| Compound | Symmetry | Method | Remark | Result |
|---|---|---|---|---|
| ZrFeCoSi2 | I-4m2 | r²SCAN | metallic, and in good metals electrons carry most of the heat | bulk modulus divided by modulus of rigidity 1.67; vl 7.41 km/s; transverse speed of sound 4.28 km/s; average sound velocity 4.75 km/s; Debye temperature 595 K; κ_min 1.6 W/mK |
| BaKS₄U | I4mm, No. 107 | r2SCAN+rVV10 | - | electric field gradient Vzz at K -0.68 ×10²¹ V/m²; ηQ(K) 0.00; absolute value of eQV_zz/h at the potassium nucleus 0.987 MHz; highest-frequency K NQR line 0.493 MHz; electric field gradient Vzz at Ba -6.11 ×10²¹ V/m²; ηQ(Ba) 0.00 |